Ni5GaAs [P4/mmm], Co substituting for As, 1 in 4; r2SCAN+rVV10; near-Fermi-level density of states (DOS, window half-width ≈ 0.4 eV) 0.684 states/eV per atom; spin polarization near the Fermi level -30.84 %; cell spin magnetic moment 4.623 μ_B; maximum local spin moment 2.166 μ_B
HfSnS<sub>2</sub>Te<sub>2</sub> [No. 164], neutral Sn-on-Hf antisite, 24-atom host supercell; LDA (VWN); near-Fermi-level density of states (DOS, window half-width ≈ 0.4 eV) 0.270 states/eV per atom
Y<sub>8</sub>GeAs<sub>4</sub>S<sub>3</sub> [No. 166], neutral B interstitial, 32-atom host supercell; DFT-HSE06; near-Fermi-level density of states (DOS, window half-width ≈ 0.4 eV) 0.200 states/eV per atom
L12 TaRh<sub>3</sub>, Al replacing Rh, 16.7% Al substitution; r2SCAN+SOC; near-Fermi-level density of states (DOS, window half-width ≈ 0.4 eV) 0.494 states/eV per atom
LuWO<sub>4</sub> [No. 13], Nb replacing W, on 1 of 4 sublattice sites; DFT-PBEsol; near-Fermi-level density of states (DOS, window half-width ≈ 0.4 eV) 0.416 states/eV per atom
Na<sub>2</sub>MgIrO<sub>4</sub> [No. 10], F replacing O (6-fold site), on 1 of 16 sublattice sites; DFT-PBEsol; near-Fermi-level density of states (DOS, window half-width ≈ 0.4 eV) 0.424 states/eV per atom; spin polarization near the Fermi level -2.20 %; cell spin magnetic moment 0.227 μ_B; maximum local spin moment 0.064 μ_B
TiV2Si6 [C222], Fe substituting for V, 1 in 8; DFT-PBEsol; near-Fermi-level density of states (DOS, window half-width ≈ 0.4 eV) 0.411 states/eV per atom
Pd<sub>6</sub>SnBi<sub>2</sub> [No. 8]; DFT-HSE06; near-Fermi-level density of states (DOS, window half-width ≈ 0.4 eV) 0.267 states/eV per atom
MgCu<sub>2</sub>SbS<sub>4</sub> [No. 121], Au replacing Cu, on 1 of 8 sublattice sites; OFR2 (remark: doubtful: the average over energy may be far from the value at the Fermi level itself, and can even change the other way); near-Fermi-level density of states (DOS, window half-width ≈ 0.4 eV) 0.328 states/eV per atom
V<sub>5</sub>CrPd<sub>2</sub> [No. 115]; rev-vdW-DF2 (remark: doubtful); near-Fermi-level density of states (DOS, window half-width ≈ 0.4 eV) 1.349 states/eV per atom; spin polarization near the Fermi level -3.51 %; maximum local spin moment 1.374 μ_B; E<sub>mix</sub> (ref. V<sub>3</sub>Pd and Cr<sub>3</sub>Pd, both Pm-3n) -2.338 meV/atom
Hf<sub>5</sub>Ga<sub>2</sub>N<sub>3</sub> [No. 166], neutral Hf vacancy defect (site 3 of 3), 40-atom host supercell; DFT-r2SCAN; near-Fermi-level density of states (DOS, window half-width ≈ 0.4 eV) 0.323 states/eV per atom
La<sub>8</sub>PtAs<sub>3</sub>Te<sub>4</sub> [No. 166]; DFT-HSE06; near-Fermi-level density of states (DOS, window half-width ≈ 0.4 eV) 0.504 states/eV per atom
Ca<sub>2</sub>LaCu [No. 99]; DFT-PBEsol; near-Fermi-level density of states (DOS, window half-width ≈ 0.4 eV) 1.143 states/eV per atom
Ba<sub>2</sub>Ag<sub>3</sub>ZnAl<sub>4</sub> [No. 115], neutral Ba vacancy defect, 40-atom host supercell; HSE03; near-Fermi-level density of states (DOS, window half-width ≈ 0.4 eV) 0.529 states/eV per atom
Ca2Mg5As3N2 [I4/mmm]; WC; near-Fermi-level density of states (DOS, window half-width ≈ 0.4 eV) 0.468 states/eV per atom
HfTi2Si2 [P4/mbm], neutral Ti vacancy, 30-atom cell; HISS; near-Fermi-level density of states (DOS, window half-width ≈ 0.4 eV) 0.488 states/eV per atom
Ca2PtPd3Ga4 [P-4m2], neutral Ga-on-Pd antisite (4-fold site), 30-atom cell; HISS; near-Fermi-level density of states (DOS, window half-width ≈ 0.4 eV) 0.382 states/eV per atom
Sr<sub>8</sub>Pt<sub>4</sub>Cu<sub>12</sub>PbAs<sub>15</sub> [No. 119]; r2SCAN+rVV10; near-Fermi-level density of states (DOS, window half-width ≈ 0.4 eV) 0.360 states/eV per atom
Sc<sub>3</sub>SnCN [No. 164], neutral Sc-on-Sn antisite, 36-atom host supercell; DFT-PBEsol (remark: doubtful: the average over energy may be far from the value at the Fermi level itself, and can even change the other way); near-Fermi-level density of states (DOS, window half-width ≈ 0.4 eV) 0.429 states/eV per atom
Ca6IrAg5 [Cmmm]; DFT-r2SCAN; near-Fermi-level density of states (DOS, window half-width ≈ 0.4 eV) 0.548 states/eV per atom
W<sub>2</sub>TiMoS<sub>8</sub> [No. 25], neutral S vacancy defect (next to 2 Ti and 1 W), 24-atom host supercell; r2SCAN+SOC (remark: doubtful: the average over energy may be far from the value at the Fermi level itself, and can even change the other way); near-Fermi-level density of states (DOS, window half-width ≈ 0.4 eV) 0.155 states/eV per atom
211 MAX phase Nb<sub>2</sub>AlC, W replacing Al, on 1 of 8 sublattice sites; TASK; near-Fermi-level density of states (DOS, window half-width ≈ 0.4 eV) 0.370 states/eV per atom
LaPd<sub>4</sub>Sn<sub>2</sub> [No. 140]; HISS; near-Fermi-level density of states (DOS, window half-width ≈ 0.4 eV) 0.389 states/eV per atom
La<sub>2</sub>ZrRh<sub>4</sub>Sb<sub>3</sub> [No. 115], neutral Rh vacancy defect (site 1 of 3), 30-atom host supercell; DFT-PBEsol; near-Fermi-level density of states (DOS, window half-width ≈ 0.4 eV) 0.702 states/eV per atom